With r²SCAN+U, we obtain for Zn4Fe2O7 (P21/m) a G-modulus of 22 GPa and a modulus of elasticity in tension of 56 GPa.
With r²SCAN+rVV10, we obtain for rhombohedral Ge24Sn7TcTe32 (R3m) a G-modulus of 24 GPa and a modulus of elasticity in tension of 59 GPa.